Computed values

At the r2SCAN meta-GGA level, cubic CoTe3 (100) (space group Im-3, cubic) (slab: large) shows an adsorption energy E_ads of H at the r2SCAN level of 0.32 eV.

At the r2SCAN meta-GGA level, the (100) surface of Pd5In2Al (space group Pbam) (slab: large) shows an adsorption energy E_ads of H at the r2SCAN level of -0.28 eV, an adsorption energy E_ads of S at the r2SCAN level of -1.22 eV and a difference in adsorption energies (H minus S) at the r²SCAN level of 0.94 eV.

At the r2SCAN meta-GGA level, rhombohedral Ti3HfC2S3 (0001) (space group R3m, rhombohedral) (slab: large) shows an adsorption energy E_ads of H at the r2SCAN level of -0.19 eV, a ΔE_OH* (r2SCAN) of 0.98 eV and an atomic hydrogen adsorption energy minus OH adsorption energy from the r²SCAN meta-GGA of -1.17 eV.

At the r2SCAN meta-GGA level, the (100) surface of NbO (space group Pm-3m) (slab: large) shows an adsorption energy E_ads of H at the r2SCAN level of -0.59 eV.

At the r2SCAN meta-GGA level, monoclinic HfCr2InTl2Se8 (001) (space group C2/m, monoclinic) (slab: large) shows an adsorption energy E_ads of H at the r2SCAN level of -0.26 eV, a ΔE_OH* (r2SCAN) of 0.76 eV and an atomic hydrogen adsorption energy minus OH adsorption energy from the r²SCAN meta-GGA of -1.02 eV.

At the r2SCAN meta-GGA level, hexagonal Sn3Ta2Ti4C4 (0001) (space group P63/mmc, hexagonal) (slab: large) shows an adsorption energy E_ads of H at the r2SCAN level of 0.07 eV.

At the r2SCAN meta-GGA level, the (010) surface of Cu2V6O15 (space group P-1) shows an adsorption energy E_ads of H at the r2SCAN level of -0.38 eV.

According to r2SCAN meta-GGA, monoclinic Sn4Ni3 (001) (space group C2/m, monoclinic) has an adsorption energy E_ads of H at the r2SCAN level of -0.18 eV, a ΔE_CO* (r2SCAN) of -1.57 eV and an atomic hydrogen adsorption energy minus CO adsorption energy from the r²SCAN meta-GGA of 1.39 eV.

At the r2SCAN meta-GGA level, the (001) surface of YHfSn (space group P4/nmm) shows an adsorption energy E_ads of H at the r2SCAN level of -0.05 eV.

According to r2SCAN meta-GGA, rhombohedral Mg3B4 (0001) (space group R-3m, rhombohedral) (slab: large) has an adsorption energy E_ads of H at the r2SCAN level of -0.19 eV, a ΔE_CH3* (r2SCAN) of 0.68 eV and an atomic hydrogen adsorption energy minus CH3 adsorption energy from the r²SCAN meta-GGA of -0.88 eV.

At the r2SCAN meta-GGA level, the (001) surface of Ni12Zn9Sn2Ge (space group Pmm2) shows an adsorption energy E_ads of H at the r2SCAN level of -0.62 eV, an adsorption energy E_ads of O at the r2SCAN level of 0.39 eV and a difference in adsorption energies (H minus O) at the r²SCAN level of -1.01 eV.

According to r2SCAN meta-GGA, the (10-14) surface of Ti2CN (space group R-3m) has an adsorption energy E_ads of H at the r2SCAN level of 0.09 eV.